Calculations on ZnCo2La (R-3m) with r2SCAN meta-GGA yield a field gradient Vzz (La) of -10.9 ×10²¹ V/m², a field gradient's asymmetry (La) of 0.00, a quadrupole coupling size (La) of 54.5 MHz, a highest NQR line (La) of 11.7 MHz, a field gradient Vzz (Co) of 5.40 ×10²¹ V/m² and a field gradient's asymmetry (Co) of 0.00.
Calculations on YPt2Sn (Cmcm) with r2SCAN meta-GGA yield an electrons per atom (filled shells, Sn 5p) of 2.7 and a band centre from the Fermi level (filled shells, Sn 5p) of -3.68 eV.
Calculations on Ag2Pt5Mn (I4/mmm) with r2SCAN meta-GGA yield a formation energy of -0.25 eV/atom.
Calculations on CrTl3Se4 (I-43m) with r2SCAN+rVV10 yield a site moments (Cr) of 1.57 μB and a site moments (Se) of -0.10 μB.